Within r²SCAN+rVV10, the (120) surface of BeSiAs2 (Pna21) is found to have an ionization energy of 5.20 eV.

AlTeI (100) (No. 62) was studied in r²SCAN+rVV10, where its ionization energy equals 6.15 eV.